Calculated properties

With transition-state theory on optB88-vdW//r2SCAN+rVV10, we obtain for the reaction O-H* + HfCp(OMe)3 → O-Hf(C5H5)(OMe)2* + MeOH (HfCp(OMe)3 = (cyclopentadienyl)trimethoxohafnium) at a full inhibitor layer of butanethiol (bound by BuSH + OH* → C4H9S* + H2O; 3.3 per nm²), less one molecule per cell, on a-HfO2 with a surface OH coverage of 6.7 per nm² (10 Pa gas pressure, 1.19 nm² cell) (remark: not checked against measurements; one patch of a glass that a learned potential made; with estimated vibrations) an activation energy of the reaction from the adsorbed state, from the local Arrhenius slope at 250 °C of 0.61 eV, a log10 of the forward rate constant from the adsorbed state (s⁻¹) at 250 °C of 7.2, a common logarithm of the rate coefficient for the reverse process (per second) at 250 °C of 12.7, a −kB d ln k_des/d(1/T) of the gaseous product at 250 °C of 0.46 eV, a log10 k_des (k_des in s⁻¹) for the gaseous product at 250 °C of 12.6 and a log10 γ (γ = reaction probability per collision) at 250 °C of -0.1. Calculations on the reaction OMe* + MoCl5 → Cl* + MoCl4(OMe) on α-cristobalite SiO2(101) with 4.9 OCH3 per nm² (1.63 nm² cell, gas at 10 Pa) with transition-state theory on optB88-vdW//r2SCAN+rVV10 (remark: r2SCAN+rVV10 missed its lab check on sticking probabilities; an approximate top, which may be no true saddle; with estimated vibrations) yield an activation energy of the reaction from the adsorbed state, from the local Arrhenius slope at 250 °C of 1.24 eV, a log10 of the forward rate constant from the adsorbed state (s⁻¹) at 250 °C of -0.4, a common logarithm of the rate coefficient for the reverse process (per second) at 250 °C of 0.3 and a log10 γ (γ = reaction probability per collision) at 250 °C of -10.6. Calculations on the reaction Mo(PhEt)2 → Mo(PhEt)* + PhEt (Mo(PhEt)2 = bis(ethylbenzene)molybdenum) on a-Al2O3 with 7.2 F/nm² (10 Pa gas pressure, 2.22 nm² cell) with transition-state theory on r2SCAN+rVV10 (remark: this method missed its lab check on sticking probabilities; a higher saddle may lie on the way; a lower path may exist; one patch of a glass that a learned potential made; the saddle covers only part of the step; the slab has a lower form) yield an activation energy of the reaction from the adsorbed state, from the local Arrhenius slope at 250 °C of 2.33 eV, a log₁₀ of the Arrhenius prefactor for the surface reaction starting from the adsorbed state, in s⁻¹, at 250 °C of 13.7, a log10 of the forward rate constant from the adsorbed state (s⁻¹) at 250 °C of -8.8 and a common logarithm of the rate coefficient for the reverse process (per second) at 250 °C of 11.8. With transition-state theory on r2SCAN+rVV10, we obtain for the reaction [C6H5N]H* + AlHMe2 → [C6H5N]AlHMe* + CH4 (AlHMe2 = hydridodimethylaluminium) at a full inhibitor layer of aniline (bound by aniline → C6H6N* + ½ H2; 4.5 per nm²) on TiN (100), bare (10 Pa gas pressure, 1.78 nm² cell) (remark: not checked against measurements; from a constrained structure, not a true saddle; the top may be a constrained point on the way into the layer; with estimated vibrations) an activation energy of the reaction from the adsorbed state, from the local Arrhenius slope at 250 °C of 1.07 eV, a log₁₀ of the Arrhenius prefactor for the surface reaction starting from the adsorbed state, in s⁻¹, at 250 °C of 13.5, a log10 of the forward rate constant from the adsorbed state (s⁻¹) at 250 °C of 3.1, a common logarithm of the rate coefficient for the reverse process (per second) at 250 °C of -3.5 and a log10 γ (γ = reaction probability per collision) at 250 °C of -10.9. Calculations on the reaction Co(CO)3(NO) → Co(CO)2(NO)* + CO* at a full inhibitor layer of aniline (bound by aniline → C6H6N* + ½ H2; 5.4 per nm²), less one molecule per cell, on clean copper (111) surface (10 Pa gas pressure, 1.48 nm² cell) with transition-state theory on optB88-vdW//r2SCAN+rVV10 (remark: not checked against measurements; the top may be a constrained point on the way into the layer; with estimated vibrations) yield an activation energy of the reaction from the adsorbed state, from the local Arrhenius slope at 250 °C of 1.82 eV, a log10 of the forward rate constant from the adsorbed state (s⁻¹) at 250 °C of -5.0, a common logarithm of the rate coefficient for the reverse process (per second) at 250 °C of 10.6 and a log10 of the one-way (forward) rate per site in s⁻¹ at 250 °C, with no reverse reaction of -14.8. With transition-state theory on optB88-vdW//r2SCAN+rVV10, we obtain for the reaction [C4H9S]* + MoCl5 → Cl* + [C4H9S]MoCl4 at a full inhibitor layer of butanethiol (bound by BuSH → C4H9S* + ½ H2; 5.0 per nm²) on Mo(110)-(2×1)-O (0.5 ML, threefold hollow sites) (10 Pa gas pressure, 1.82 nm² cell) (remark: not checked against measurements; an unconfirmed saddle; each molecule is taken to wait as the bound ion; the adsorbed precursor is ionized, so this holds only at about one per cell; with estimated vibrations) an activation energy of the reaction from the adsorbed state, from the local Arrhenius slope at 400 °C of 1.70 eV and a log10 of the forward rate constant from the adsorbed state (s⁻¹) at 400 °C of -0.3. With transition-state theory on rev-vdW-DF2//r2SCAN+rVV10, we obtain for the reaction Ru(tmm)(CO)3 → C7H5O3Ru* + H* (by C-H scission; Ru(tmm)(CO)3 = tricarbonyl(trimethylenemethane)ruthenium) on Ru(0001) with 1 ML of H in fcc hollow sites (10 Pa gas pressure, 1.01 nm² cell) (remark: this method missed its lab check on sticking probabilities; another reaction may be faster; with estimated vibrations) an activation energy of the reaction from the adsorbed state, from the local Arrhenius slope at 250 °C of 1.91 eV, a log10 of the forward rate constant from the adsorbed state (s⁻¹) at 250 °C of -6.4, a common logarithm of the rate coefficient for the reverse process (per second) at 250 °C of 10.6 and a log10 γ (γ = reaction probability per collision) at 250 °C of -20.3. Calculations on the reaction HfCl4 → HfCl3* + Cl* at a full inhibitor layer of butanethiol (bound by BuSH → C4H9S* + ½ H2; 6.1 per nm²) on bare W(110) (1.48 nm² cell, gas at 10 Pa) with transition-state theory on rev-vdW-DF2//r2SCAN+rVV10 (remark: not checked against measurements; from a constrained structure, not a true saddle; the top may be a constrained point on the way into the layer; with estimated vibrations) yield an activation energy of the reaction from the adsorbed state, from the local Arrhenius slope at 250 °C of 4.08 eV, a log10 of the forward rate constant from the adsorbed state (s⁻¹) at 250 °C of -27.7 and a log10 γ (γ = reaction probability per collision) at 250 °C of -42.5. Calculations on the reaction HfCl4 → HfCl3* + Cl* at a full inhibitor layer of ethanol (bound by EtOH → C2H5O* + ½ H2; 7.8 per nm²) on bare cubic-phase TaN(100) with a distortion (10 Pa gas pressure, 1.54 nm² cell) with transition-state theory on optB88-vdW//r2SCAN+rVV10 (remark: not checked against measurements; from a constrained structure, not a true saddle; its electronic state is in doubt; the ideal slab's distortion is peculiar to this cell; with estimated vibrations) yield an activation energy of the reaction from the adsorbed state, from the local Arrhenius slope at 250 °C of 3.70 eV, a log10 of the forward rate constant from the adsorbed state (s⁻¹) at 250 °C of -24.0 and a log10 γ (γ = reaction probability per collision) at 250 °C of -37.0. Calculations on the reaction [C4H9S]* + Ru(tmm)(CO)3 → [C4H9S]Ru(tmm)(CO)2* + CO (Ru(tmm)(CO)3 = tricarbonyl(trimethylenemethane)ruthenium) at a full inhibitor layer of butanethiol (bound by BuSH + NH2* → C4H9S* + NH3; 3.4 per nm²) on dimerized Si(100)-(2×1) slab bearing one NH2 per dimer along one side of the row and one H per dimer along the other (10 Pa gas pressure, 1.18 nm² cell) with transition-state theory on optB88-vdW//r2SCAN+rVV10 (remark: not checked against measurements; a spectator ligand has slipped on or left its metal; an unconfirmed saddle; with estimated vibrations) yield an activation energy of the reaction from the adsorbed state, from the local Arrhenius slope at 250 °C of 1.93 eV, a log10 of the forward rate constant from the adsorbed state (s⁻¹) at 250 °C of -4.9, a common logarithm of the rate coefficient for the reverse process (per second) at 250 °C of 4.9 and a log10 γ (γ = reaction probability per collision) at 250 °C of -17.6. Calculations on the reaction Ru(EtCp)* + H2 → RuH(EtCp)* + H* (with that H on an atom that held the fragment) on amorphous MoO3 with 4.1 OH per nm² (a model of molybdenum's native oxide), carrying the product of O-H* + Ru(EtCp)(NC4H4) → O-Ru(EtCp)* + pyrrole (10 Pa gas pressure, 1.46 nm² cell) with transition-state theory on rev-vdW-DF2//r2SCAN+rVV10 (remark: not checked against measurements; from a constrained structure, not a true saddle; one patch of a glass that a learned potential made; the precursor's own reaction is doubtful; with estimated vibrations) yield an activation energy of the reaction from the adsorbed state, from the local Arrhenius slope at 250 °C of 0.80 eV, a log10 of the forward rate constant from the adsorbed state (s⁻¹) at 250 °C of 3.3, a common logarithm of the rate coefficient for the reverse process (per second) at 250 °C of 7.0 and a log10 of the one-way (forward) rate per site in s⁻¹ at 250 °C, with no reverse reaction of -4.1.